DFT results

We ran DFT (PBEsol) on an O_N center (site 1 of 6) in Hf3Zr4CN6 (#1) (sublattice concentration 1/12) and found that its density of states within about 0.4 eV of the Fermi level is 0.294 states/eV per atom.
We ran r2SCAN meta-GGA on Hf2Co3Si4 (P21/c) and found that its density of states within about 0.4 eV of the Fermi level is 0.460 states/eV per atom.
We ran DFT (PBEsol) on Ti4MoAl3 (#139) (remark: doubtful: the average over energy may be far from the value at the Fermi level itself, and can even change the other way) and found that its density of states within about 0.4 eV of the Fermi level is 0.848 states/eV per atom.
When a Cl_O center in Sr2CoO2Br2 (#139) (sublattice concentration 1/10) is calculated with r2SCAN+D3(BJ), the density of states within about 0.4 eV of the Fermi level is 0.131 states/eV per atom, the spin polarisation near the Fermi level is -60.97 %, the net spin moment of the cell is 13.16 μB and the largest spin moment on one atom is 2.394 μB.
When LaScPd2 (#123) is calculated with optB88-vdW, the density of states within about 0.4 eV of the Fermi level is 0.891 states/eV per atom.
We ran r2SCAN+D3(BJ) on Ag2GaSnSe4 (#82) and found that its density of states within about 0.4 eV of the Fermi level is 0.308 states/eV per atom.
We ran r2SCAN+SOC on a Ga_Ir center in CaIrO3 (#182) (sublattice concentration 1/6) and found that its density of states within about 0.4 eV of the Fermi level is 0.370 states/eV per atom.
When a Sn_Al center (next to 9 Al and 3 Cr) in Cr5Al8 (#160) (sublattice concentration 1/16) is calculated with optPBE-vdW (remark: doubtful), the density of states within about 0.4 eV of the Fermi level is 0.770 states/eV per atom, the spin polarisation near the Fermi level is -4.75 %, the net spin moment of the cell is 4.128 μB and the largest spin moment on one atom is 0.917 μB.
When a Nb_Ge^{0} center (next to 8 Ge, 2 Nb, 1 Si and 3 Ti) in Ti3NbGe5Si3 (#3) (supercell of 36 atoms) is calculated with HSE06 hybrid DFT, the density of states within about 0.4 eV of the Fermi level is 0.282 states/eV per atom.
We ran BEEF-vdW on Ru4SiGe (Pmn21) and found that its density of states within about 0.4 eV of the Fermi level is 0.896 states/eV per atom and its energy of mixing from Ru2Si and Ru2Ge in the Pnma structure is 8.322 meV/atom.
We ran DFT (PBEsol) on La5Ir2Zn5 (#12) and found that its density of states within about 0.4 eV of the Fermi level is 0.852 states/eV per atom, its shear modulus (Hill average) is 12.89 GPa, its Young's modulus (Hill average) is 36.02 GPa, its Poisson's ratio (Hill average) is 0.398, its longitudinal speed of sound in a polycrystal is 3.046 km/s and its transverse speed of sound in a polycrystal is 1.256 km/s.
We ran HSE06 hybrid DFT on Ag substituting for Au (next to 6 Au and 4 Pt) in CaPt4Au8 (C2/m) (1 in 16) and found that its density of states within about 0.4 eV of the Fermi level is 0.327 states/eV per atom.
We ran r2SCAN+SOC on a Va_Zn^{0} center in Ba3Mg4Zn4 (#121) (supercell of 33 atoms) and found that its density of states within about 0.4 eV of the Fermi level is 0.757 states/eV per atom.
When Ni3In2Se2 (#166) is calculated with HSE12s, the density of states within about 0.4 eV of the Fermi level is 0.268 states/eV per atom.
When a Va_Al^{0} center in Cu2ZnAlTe4 (#121) (supercell of 32 atoms) is calculated with DFT (PBEsol), the density of states within about 0.4 eV of the Fermi level is 0.537 states/eV per atom.
When MgSc3S (#221) is calculated with r2SCAN meta-GGA, the density of states within about 0.4 eV of the Fermi level is 0.744 states/eV per atom.
When a neutral Ir-on-Al antisite (site 1 of 3) in La2IrAu3Al4 (P-4m2) (30-atom cell) is calculated with TM, the density of states within about 0.4 eV of the Fermi level is 0.645 states/eV per atom.
When MnZn6Ga6 (#12) is calculated with DFT (PBEsol), the density of states within about 0.4 eV of the Fermi level is 0.428 states/eV per atom, the spin polarisation near the Fermi level is -24.87 % and the largest spin moment on one atom is 2.330 μB.
When a Va_O^{0} center (site 2 of 2) in IrAl2O6 (#136) (supercell of 36 atoms) is calculated with rMS-RPBEl, the density of states within about 0.4 eV of the Fermi level is 0.440 states/eV per atom.
We ran r2SCAN meta-GGA on Co3NiSiGe (#31) and found that its density of states within about 0.4 eV of the Fermi level is 0.517 states/eV per atom, its spin polarisation near the Fermi level is -26.70 % and its largest spin moment on one atom is 1.169 μB.
We ran HSE06 hybrid DFT on a Sn_Si center in La2Fe2GeSi (#99) (sublattice concentration 1/4) and found that its density of states within about 0.4 eV of the Fermi level is 0.630 states/eV per atom.
We ran DFT (PBEsol) on Mg6IrPd2 (#164) and found that its density of states within about 0.4 eV of the Fermi level is 0.347 states/eV per atom.
When Zr3Ni4Ge4 (#71) is calculated with r2SCAN meta-GGA, the density of states within about 0.4 eV of the Fermi level is 0.406 states/eV per atom.
We ran HSE06 hybrid DFT on Nb substituting for Zr in Hf2Zr2Al3 (P6/mmm) (1 in 12) and found that its density of states within about 0.4 eV of the Fermi level is 0.412 states/eV per atom.